Simulation summary

B20 ruthenium monosilicide, Rh atom occupying a Ru lattice site, 1 out of 16 / PBEsol (remark: doubtful) / net spin moment of the cell: 0.158 μB / largest spin moment on one atom: 0.024 μB